DFT results

We ran MACE-MPA-0 (machine-learned potential) on PtIrNi2Al4 (Pmm2) and found that its lowest optical phonon at the zone centre (negative if imaginary) is 59.31 cm⁻¹.